## unmodified rhodium (111), ordered monolayer of the amine C8H19N (R-NH2 → RNH2*, R = octyl), 4.02 molecules per nm², 1 per cell
rev-vdW-DF2 results
remark: not checked against measurements
per-molecule reaction energy ΔEr (from the uncoated surface and gaseous reactant, ΔEr < 0 favorable): -1.71 eV
ΔE_rxn per unit area (vs uncoated surface + gas, negative if exothermic): -6.9 eV/nm²
work function Φ of the uncoated substrate: 5.46 eV

## bare GaN(101̄0) surface, ordered monolayer of the sulfonic acid C12H26O3S (R-SO3H → RSO3* + H*, R = dodecyl, H* on a surface anion), 3.04 molecules per nm², 1 per cell
optB88-vdW on rev-vdW-DF2 geometries results
remark: not checked against measurements
per-molecule reaction energy ΔEr (from the uncoated surface and gaseous reactant, ΔEr < 0 favorable): -5.24 eV

## bare RuAl(110), ordered monolayer of the alcohol C8H18O (R-OH → RO* + ½ H2, R = octyl), 3.99 molecules per nm², 1 per cell
BEEF-vdW on rev-vdW-DF2 geometries results
remark: not checked against measurements; r2SCAN+rVV10's magnetism here may be an artefact
per-molecule reaction energy ΔEr (from the uncoated surface and gaseous reactant, ΔEr < 0 favorable): -1.32 eV
work function Φ of the uncoated substrate: 4.90 eV

## uncoated wurtzite-phase ZnO (101̄0), ordered monolayer of the thiol C6HF5S (R-SH → RS* + H*, R = pentafluorophenyl, H* on a surface anion), 2.39 molecules per nm², 2 per cell
BEEF-vdW on rev-vdW-DF2 geometries results
remark: not checked against measurements
per-molecule reaction energy ΔEr (from the uncoated surface and gaseous reactant, ΔEr < 0 favorable): -2.09 eV

## bare WC(0001), ending in W, ordered monolayer of the thiol C6H6S (R-SH → RS* + ½ H2, R = phenyl), 3.42 molecules per nm², 1 per cell
BEEF-vdW on rev-vdW-DF2 geometries results
remark: not checked against measurements; a ring has leant over, and binds through its carbons
per-molecule reaction energy ΔEr (from the uncoated surface and gaseous reactant, ΔEr < 0 favorable): -1.93 eV

## unmodified iridium (111), ordered monolayer of the thiol C11H24S (R-SH → RS* + ½ H2, R = undecyl), 4.49 molecules per nm², 2 per cell
rev-vdW-DF2 results
remark: not checked against measurements; a thicker slab probably binds a little more strongly
per-molecule reaction energy ΔEr (from the uncoated surface and gaseous reactant, ΔEr < 0 favorable): -2.59 eV
ΔE_rxn per unit area (vs uncoated surface + gas, negative if exothermic): -11.6 eV/nm²

## bare AlN(101̄0) surface, ordered monolayer of the thiol C6H5F9S (R-SH → RS* + H*, R = 1H,1H,2H,2H-perfluorohexyl, H* on a surface anion), 3.24 molecules per nm², 1 per cell
BEEF-vdW on rev-vdW-DF2 geometries results
remark: not checked against measurements
per-molecule reaction energy ΔEr (from the uncoated surface and gaseous reactant, ΔEr < 0 favorable): -3.36 eV